DFT results

Formula, Symmetry, Functional, Formation energy referenced to the I422 phases of CsRbH2Cl4 and CsRbH2Br4 [meV per atom]
CsRbH2BrCl3, C2, RPA@r2SCAN, -1.764